Simulation summary

When Zr3GeO8 in I-42m (wavelength: 589) is calculated with HSE06, the refractive index at 589 nm on HSE06's bands is 2.08 and the birefringence at 589 nm on HSE06's bands is 0.067.

When MgGa2GeN4 in Pmn2_1 (wavelength: 589) is calculated with HSE06, the refractive index at 589 nm on HSE06's bands is 2.17 and the birefringence at 589 nm on HSE06's bands is 0.021.

We ran HSE06 on beta-SiC (wavelength: 589) and found that its refractive index at 589 nm on HSE06's bands is 2.50 and its birefringence at 589 nm on HSE06's bands is 0.000.